DFT results

r2SCAN meta-GGA gives Al1 N2 Nb1 in P3m1, #156 an enthalpy of formation of -1.03 eV per atom. DFT (PBEsol) predicts that Al1 B1 In2 Sb4 in Amm2, #38 has a minimum optical phonon frequency ω_min at the Γ point (imaginary modes negative) of 32.47 cm^-1. DFT (PBEsol) gives PtZn2 in I4/mmm an electronic DOS in a window of about ±0.2 eV centered on the Fermi energy of 0.384 states/eV per atom, an average vF of 6.911 10⁵ m/s, a direction-averaged ωp of 7.054 eV, a free-carrier plasma energy in the ab plane of 6.186 eV, an intraband plasma energy for polarisation parallel to the c axis of 8.528 eV and a direction-averaged ρλ of 9.186 10⁻¹⁶ Ω m². optPBE-vdW gives ScZrRuCo in P4mm a Debye temperature ΘD from the average sound velocity of 388.1 K. r2SCAN-L predicts that Al1 N1 Ti2 in P63/mmc, #194 has an enthalpy of formation of -1.25 eV per atom. DFT (PBEsol) predicts that Al2 S1 Se2 in Imm2, #44 has an ε(0) of 8.7. r2SCAN meta-GGA gives cubic CaZrF6 in Fm-3m (+0.8% biaxial strain in the (001) plane) an E(ε) − E(0) of 1.277 meV per atom and a mean in-plane stress σ∥ (positive = tensile) of 1.283 GPa. DFT (PBEsol) predicts that V1 W3 in Immm, #71 (remark: without LO-TO splitting) has an ω_max(Γ) of 299 cm^-1.